We ran r2SCAN on the (20-1) surface of OsGe2 (C2/m) and found that its surface energy is 1.21 J/m². We ran Eliashberg theory (on r2SCAN's linear response, with PBEsol's spin-orbit correction) on ordered Ta0.5Nb0.5B2 (P6/mmm, hexagonal) (spin-orbit: if heavy) and found that its coherence length without defects in r2SCAN, with any correction for spin-orbit coupling is 52 nm, its spread of the superconducting gap over the Fermi surface in r2SCAN, with any correction for spin-orbit coupling is 41 % and its product of λ and the phonons' mean square energy in r2SCAN, with any correction for spin-orbit coupling is 1527 meV². We ran r2SCAN on a (110) slab of Zn8Si18O41(BO3)2 (C2, monoclinic) (remark: may be polar) and found that its surface energy is 1.65 J/m². When NaLiMnTe2 (P3m1, trigonal) is calculated with r2SCAN+rVV10, the formation energy is -0.94 eV per atom. When MgSi7C7 (P3m1, trigonal) is calculated with HSE06 with spin-orbit coupling where it matters, at 300 K, the density-of-states mass of the holes in HSE06 is 2.84 mₑ. We ran r2SCAN+D4 on GaIrSe3 (R3m, rhombohedral) and found that its calculated band gap is 0.88 eV. Experimentally, MnS (P63mc) has an ordered moment of 5 μB (wurtzite, for Mn). We ran r2SCAN+rVV10 on gamma-MnS and found that its largest atomic moment is 4.11 μB, its magnetisation is 0.00 T and its lead of parallel spins over the best other order is -188 meV per magnetic atom. We ran HSE06 on NaBi4Mg2O4F9 (C2/c, monoclinic) and found that its formation energy is -2.46 eV per atom. We ran r2SCAN+rVV10 on Hf3Sn5S12 (P-1, triclinic) and found that its calculated least direct gap is 0.46 eV. Experiment gives YBiTe3 (Bi2Te2S type, R-3m) a density of 6.78 g/cm³ (directly measured density). We ran r2SCAN+rVV10 on YBiTe3 (R-3m, rhombohedral) and found that its density is 6.47 g/cm³, its energy above competing phases is 37 meV/atom and its cohesive energy is 3.82 eV/atom. In the lab, Lu2O3 (bixbyite, Ia-3) shows a thermal conductivity of 12.6 W/(m K). When Lu2O3 (R-3c, rhombohedral) (temperature: 300) is calculated with r2SCAN, the lattice thermal conductivity in its best direction at 300 K by the Boltzmann equation in r2SCAN is 15.80 W/(m K), the mean lattice thermal conductivity with one isotope of each element at 300 K by the Boltzmann equation in r2SCAN is 15.62 W/(m K), the share of the heat-carrying phonons' scattering that is by four-phonon collisions at 300 K by the Boltzmann equation in r2SCAN is 4.3 %, the free path beyond which half of the heat is carried at 300 K by the Boltzmann equation in r2SCAN is 160.5 nm, the lattice thermal conductivity along a at 300 K by the Boltzmann equation in r2SCAN is 15.80 W/(m K) and the lattice thermal conductivity along b at 300 K by the Boltzmann equation in r2SCAN is 15.80 W/(m K). We ran Meep, on r2SCAN+rVV10 with the gap of HSE06 on Co2Si3Se3 (R-3) and found that its wire grid's extinction ratio at 365 nm is 48.3 dB and its wire grid's transmittance at 365 nm is 52 %. When Bi14O20(SO4) (Cm, monoclinic) is calculated with HSE06, the magnetic moment is 0.00 μB per atom. We ran HSE06 on Sn2GeRuS4 (P1, triclinic) (temperature: 300) and found that its lattice thermal conductivity along c at 300 K by the Boltzmann equation in HSE06 is 10.38 W/(m K). We ran r2SCAN on the (102) surface of In2PN (I-42d) and found that its surface energy is 0.95 J/m². We ran r2SCAN, of the electrons alone, at long wavelengths on orthorhombic Y2W3O12 and found that its refractive index is 1.629 and its birefringence is 0.020. When Ta3Al2C (P4132, cubic) is calculated with the Boltzmann equation for a metal (on r2SCAN's electron-phonon coupling, with PBEsol's spin-orbit correction), the mean free path of electrons at 300 K in r2SCAN, with any correction for spin-orbit coupling is 4.6 nm, the phonon-limited resistivity at 300 K in r2SCAN, with any correction for spin-orbit coupling is 96.33 μΩ cm, the resistivity at 300 K of a square wire 8 nm wide in r2SCAN, with any correction for spin-orbit coupling is 152.6 μΩ cm, the Drude lifetime of the electrons at 300 K in r2SCAN, with any correction for spin-orbit coupling is 13.6 fs, the ratio of the highest to the lowest resistivity by direction in r2SCAN, with any correction for spin-orbit coupling is 1.00 and the phonon-limited resistivity at 300 K along the best direction in r2SCAN, with any correction for spin-orbit coupling is 96.33 μΩ cm. When a (103) slab of V2Ru4ZnSn (P4/mmm, tetragonal) is calculated with r2SCAN, the surface energy is 2.60 J/m². We ran r2SCAN on SiP3H (R3) and found that its volume is 17.7 Å³ per atom. We ran r2SCAN on a (10-1) slab of LiTi2N3 (C2/c, monoclinic) and found that its ionization energy is 4.87 eV. We ran r2SCAN on a (001) slab of Li3Mn3Sn2 (C2/m, monoclinic) and found that its surface energy is 0.59 J/m². We ran the Boltzmann equation for a metal (r2SCAN, scaled by Ziman's formula, with PBEsol's spin-orbit correction) on NbW4Ge2Si8 (I4/mmm, tetragonal) (spin-orbit: if heavy) and found that its phonon-limited resistivity at 77 K by Ziman's formula in r2SCAN, with any correction for spin-orbit coupling is 2.36 μΩ cm. We ran r2SCAN+rVV10 on BiIrS (P213, cubic) and found that its volume is 19.5 Å³ per atom. We ran strained cells' stresses (r2SCAN+rVV10) on AuAsTe (C2/c, monoclinic) (temperature: 600, bands: hse06, carriers: holes, doping: 19) and found that its longitudinal modulus, as AMSET was given it is 67 GPa.